Simulation summary

With r²SCAN-D4//ωB97X-D3(BJ), we obtain for the gas-phase dissociative electron attachment e⁻ + Si(vinyl)F → Si(vinyl) + F⁻ (remark: not checked against measurements) a 0 K thermochemical limit for the reaction of 2.82 eV.

With PBEsol ΔSCF on r²SCAN+rVV10 geometries, we obtain for an O atom (bonded to C, and to Mo of the surface) of intact adsorbed RuCpEt(CO)2 on clean Mo(110) (at a coverage of 0.89/nm²) (remark: not checked against measurements) a core-level O 1s binding-energy shift (relative to O bonded to C in gaseous RuCpEt(CO)2, after adding the adsorbate-free surface's work function) of -3.02 eV.

Calculations on HN(CH3)2 adsorbed on Si/Ti-terminated C54-TiSi2(131) (axes a < b < c) with RPBE//rev-vdW-DF2 (remark: the same calculation in rev-vdW-DF2 missed its lab check on binding energies) yield an adsorption free energy in the harmonic approximation at 200 °C and 10 Pa of 0.33 eV, an adsorption free energy in the harmonic approximation at 300 °C and 10 Pa of 0.58 eV and an adsorption free energy in the harmonic approximation at 400 °C and 10 Pa of 0.82 eV.

With transition-state theory on HSE06-D3(BJ)//r²SCAN+rVV10, we obtain for the reaction [CHO2]* + MoCl5 → Cl* + [CHO2]MoCl4* at a full inhibitor layer of HCOOH (bound by HCOOH + OH* → CHO2* + H2O; 4.5 per nm²), less one molecule per cell, on amorphous Al2O3 with 7.2×10¹⁴ OH/cm² (1.11 nm² supercell, gas pressure 10 Pa) (remark: not checked against measurements; one patch of a glass that a learned potential made; other bonds change too; the product can fall back, so it assumes a further step that takes 1 s; the slab has a lower form; with estimated vibrations) a common logarithm of the net per-site reaction rate in s⁻¹ at 250 °C, competition from other reactions ignored of -13.8, a common logarithm of the net per-site reaction rate in s⁻¹ at 400 °C, competition from other reactions ignored of -12.2 and a common logarithm of the net per-site reaction rate in s⁻¹ at 550 °C, competition from other reactions ignored of -12.5.

Calculations on the second intermediate in the aqueous cleavage of the Si-O bond of SiF3-OGe(OH)3 (a cluster model of SiGe's oxide) by water (3 further explicit waters, in pure water, associative path; at this point: adduct) with B3LYP-D4/C-PCM yield a Si–O distance to the leaving group of 1.665 Å.

With r²SCAN on HSE06 geometries, we obtain for Ge_Si–Va_Si in β-silicon nitride (charge -1, spin 1/2, about C1 symmetry, nucleus: N with 3 Si at 1.73 to 1.75 Å, 2.84 Å from the atom with the most spin) a ¹⁴N quadrupole coupling constant e²qQ/h of -1.88 MHz and a spin density integrated over the atom's Voronoi cell of 0.025 electrons.

With dielectric-dependent r²SCAN hybrid on r²SCAN geometries, we obtain for the Shockley partial of 90° character in gallium arsenide (F-43m) (Burgers vector 1/6⟨112⟩, line along ⟨110⟩, glide plane (111), core structure: glide set, with the single-period reconstruction, dipole array with cores 20 Å apart) (remark: not checked against measurements; the cell has little or no gap, so it may not be converged; an electronic state is unsure) a total energy per unit length of dislocation line, E_core + E_el + E_SF, As/Ga core average of 0.628 eV/Å.

Calculations on Li2MgIn (Fm-3m) with RPBE + Boltzmann transport (remark: the same calculation in r2SCAN missed its lab check) yield a phonon-limited electrical resistivity at 295 K of 10.1 uOhm cm, a phonon-limited electrical resistivity at 373 K of 13.1 uOhm cm and a phonon-limited electrical resistivity at 673 K of 24.3 uOhm cm.

With RPBE//rev-vdW-DF2, we obtain for the reaction Al(C2H5)2(Cp)* → Al(C2H5)(Cp)* + C2H5* on Al-terminated θ-CuAl2(001) a transition-state energy relative to the gas-phase reactant of 0.67 eV.

Calculations on an In_Mg center in rock-salt magnesium oxide (charge state +1, free-carrier scattering neglected, defect concentration 1 × 10²⁰ cm⁻³, T = 300 K, RTA) with r²SCAN + T-matrix and Boltzmann transport (remark: this method missed its lab check on dopants that give free carriers; the defect's scattering is probably a little low) yield a phonon frequency f_50 at 50% of the accumulated κ_ph of 6.8 THz and a phonon mean free path at 50% cumulative thermal conductivity of 24 nm.

With r²SCAN+rVV10, we obtain for the reaction OH* + Hacac → acac* + H2O (Hacac = acetylacetone (enol)) on amorphous SiO2 with 4.1 OH per nm² (1.45 nm² cell) (remark: this method missed its lab check on barriers; a higher saddle may lie on the way; one patch of a glass that a learned potential made; the slab has a lower form) an activation barrier from the adsorbed state of 1.35 eV and an energy of the transition state with respect to the separated reactants of 0.20 eV.

With HSE06-D3(BJ)//r²SCAN+rVV10, we obtain for an inhibitor layer of trimethoxy(propyl)silane (bound by Si(nPr)(OMe)3 + H* → SiC5H13O2* + CH4O) on amorphous WO3, OH coverage 4.1 nm⁻² (native WOx model) (1.46 nm² supercell) (remark: r2SCAN+rVV10 missed its lab check on layers' densities and losses; one patch of a glass that a learned potential made) a coverage-dependent reaction energy per added molecule (0 to 0.7 molecules per nm²) of -0.95 eV, a coverage-dependent reaction energy per added molecule (0.7 to 1.4 molecules per nm²) of -0.78 eV, a coverage-dependent reaction energy per added molecule (1.4 to 2 molecules per nm²) of -0.70 eV and a coverage-dependent reaction energy per added molecule (2 to 2.7 molecules per nm²) of 0.10 eV.